DFT results

Q: What does MS-PBEl give for trigonal VMo$_{3}$S$_{2}$Se$_{6}$ (P3m1, #156)?
A: The largest on-site spin moment is 1.056 μB.

Task: estimate the DFT (LDA) result for triclinic AgO$_{2}$F$_{6}$ (P$\bar{1}$, #2) (P = 1 GPa).
Answer: largest on-site spin moment 0.405 μB

Task: estimate the HISS result for spinel nickel orthogermanate.
Answer: largest on-site spin moment 1.764 μB
Experiment gives it an ordered moment of 2.2 μB (cubic, for Ni, 4.2 K).

Q: What does r2SCAN+rVV10 give for rhombohedral La$_{2}$CrCoO$_{6}$ (R$\bar{3}$, #148) (remark: doubtful: the run may have ended in a false, metastable or unconverged electronic or spin state)?
A: The largest on-site spin moment is 2.969 μB.